Simulation summary

At the r2SCAN level, Zn on N's site in Ti2CN [I41/amd] (an ordered alloy) (remark: not checked against measurements) shows a defect formation energy of dissolved Zn, chemical potentials set by bulk Zn and N₂ of 6.67 eV.
At the r2SCAN level, a Zn atom (bonded to 3 O and 1 H; to 4 O without the defect; 1.76 Å from the defect) at an O vacancy holding one H (charge +1; as H on metal; the missing O was bonded to 1 Ga and 2 Zn; nearest metals Ga at 1.7 Å, Zn at 1.9 Å, Zn at 3.3 Å, Zn at 3.3 Å and Ga at 3.3 Å) in amorphous ternary oxide containing gallium and zinc in a mole ratio of 1 to 2 (remark: such values missed their lab check; a learned potential made the glass) shows a zinc-67 quadrupolar coupling C_Q of 15.8 MHz and a η_Q of 0.86.
According to r2SCAN, ZrO₂ (Pca2₁) doped with Sn at 6.25% of the cation sublattice ((001) film at -2% biaxial strain, one quasi-random Zr30Sn2O64 cell, uniform polarization reversal with the polar and spacer layers swapping roles) (remark: the same calculation in r2SCAN+rVV10 missed its lab check; real films switch at far lower fields) has an intrinsic coercive field from the maximum slope of the switching path, forward of 11.3 MV/cm and an intrinsic coercive field from the maximum slope of the switching path, backward of 11.2 MV/cm.
According to r2SCAN, a S_O-Liᵢ pair in α-quartz silicon(IV) oxide (net spin 1 μB at charge 0 and 0 μB at charge -1) (remark: one charge is never the lowest (negative U); such barriers missed their lab check, and real ones can be far lower) has a classical electron-capture energy barrier from the crossing of the configuration-coordinate curves, initial charge 0 of 0.01 eV and a Marcus barrier for conduction-band electron capture by the 0 charge state of 0.00 eV.
At the PBEsol with spin-orbit coupling level, a CuInP2S6-type monolayer of AgInP2Se6 (relaxed from a polar start, dipole pointing down) (remark: not checked against measurements; it has no polar well) shows a valence band maximum at the K point with respect to the top-surface vacuum level of -5.251 eV and a Γ-valley conduction band edge E_c relative to the vacuum level on the upper side of -4.373 eV.
At the HSE06 on r2SCAN geometries level, an O atom (bonded to 4 Zn at 1.94 to 2.06 Å) in amorphous In-Zn oxide (In:Zn = 1:5) (defect-free, quenched sample 4) (remark: such values missed their lab check; a learned potential made the glass) shows a C_Q (e²qQ/h) of ¹⁷O of -1.68 MHz.
At the r2SCAN ΔSCF level, an O atom (of a hydroxyl; neighbours In at 2.09 Å (which has 6 O), In at 2.32 Å (6 O), In at 2.39 Å (7 O); H at 0.986 Å; 0.99 Å from the defect) at interstitial H (charge -1; as a hydroxyl; nearest metals In at 2.1 Å, In at 2.4 Å, In at 2.4 Å, In at 2.7 Å and In at 2.8 Å) in amorphous In-Ga oxide (In:Ga = 2:1) (remark: a learned potential made the glass; the structure isn't a minimum in HSE06; it may ionize in a larger cell; metals trap two of the electrons, and in HSE06 such forms are almost never as stable as charge +1; without the cell's charged background, about 0.2 eV higher per unit of positive charge) shows an O 1s XPS binding energy shift vs. the mean over O atoms in the defect-free film of 0.92 eV.
According to LC-ωPBE, a Si dangling bond (backed by two O and one Si) near the interface of SiO2 on Si(111) (1.4 Å into the amorphous SiO2 from interface 1, total charge 0, reaction: Si• + HCl → Si-Cl + H) (remark: one path at one site in one model; the released atom ends up bonded, not free; an end point may not be fully relaxed; the path dips below its start; not checked against measurements) has a reaction energy, ΔE of -1.37 eV.
At the r2SCAN+rVV10 level, SiH₃ adsorbed on Si(111)-(1×1)-H with monolayer H termination of the top Si atoms (coverage 0.87 per nm², reacted: SiH4 (with H from the surface, unbound)) (remark: not checked against measurements; other products may be lower) shows an energy change on reactive adsorption of the gas-phase molecule (negative if exothermic) of -0.67 eV.
At the PBEsol level, gallium(III) antimonide (GaSb) [F4̄3m, cubic] (in tension along [100], other stresses relaxed) (remark: not checked against measurements) shows an engineering strain corresponding to the ideal tensile strength of 25 %.
According to G0W0@ωB97X-D3(BJ)//ωB97X-D3(BJ), gaseous CBrI2 (name: bromodiiodomethyl radical) (remark: not checked against measurements) has a BE of occupied level 13 (levels counted from the highest, degeneracies grouped) of 17.8 eV, a BE of occupied level 14 (levels counted from the highest, degeneracies grouped) of 18.5 eV, a BE of occupied level 15 (levels counted from the highest, degeneracies grouped) of 21.8 eV, a BE of occupied level 16 (levels counted from the highest, degeneracies grouped) of 23.2 eV and a BE of occupied level 17 (levels counted from the highest, degeneracies grouped) of 26.1 eV.
At the LAK on r2SCAN geometries level, an O atom (bonded to 3 Ga; 2.63 Å from the defect) at an O vacancy holding two H (charge +2; as one H on metal and a hydroxyl; the missing O was bonded to 3 Ga; nearest metals Ga at 1.6 Å, Ga at 2.6 Å, Ga at 3.0 Å, Ga at 3.3 Å and Ga at 3.3 Å) in amorphous Ga-Zn oxide (Ga:Zn = 5:1) (remark: such values missed their lab check; a learned potential made the glass) shows a C_Q (e²qQ/h) of ¹⁷O of 5.09 MHz.
According to HISS, B substituting for Si near the interface between Si₄O₅N₂ and Si(001) (1.5 Å into the amorphous Si4O5N2 from interface 2, at a site bonded to 1 N + 3 O, Fermi level at the VBM of Si, against α-rhombohedral B and Si) (remark: one site in one model; not checked against measurements) has a defect formation energy in charge state -1 of 2.90 eV.
According to r2SCAN ΔSCF on r2SCAN+rVV10 geometries, a C atom (in CH3AlCl; bonded to 3 H and Al) of reacted AlMe2Cl (split into CH3AlCl (on Ga and O) and CH3 (on Ga)) on bare β-Ga2O3(010) (coverage 0.73 per nm²) (remark: its lab check passed, but had no case like this; the surface is metastable, as it has a lower form; other products may be lower) has a C 1s core ionization energy (relative to the vacuum level of the surface with no adsorbate, calibrated using one experimental peak) of 289.30 eV.
According to HISS, fluorine interstitial (F_i) in low-density amorphous InGaZnO₄, density 4.75 g/cc (at a site where it rests at charge -1 as a fluoride ion, with F bonded to In at 2.14 Å, In at 2.22 Å, Fermi level at the conduction band minimum, against ½F2) (remark: a learned potential made the glass; not checked against measurements; one site in one model) has a formation energy in charge state -1 of -3.70 eV.
At the r2SCAN on HSE06 geometries level, a Ca_Ga-Mg_Ga pair in alpha-gallium mononitride (charge -1, spin 1/2, about Cs symmetry, nucleus: N with 4 Ga at 1.93 to 1.97 Å, 2.9 Å from the atom with the most spin, mean of 2 alike) shows a ¹⁴N nuclear quadrupole coupling constant of 0.25 MHz and a Voronoi spin population of the atom of 0.054 electrons.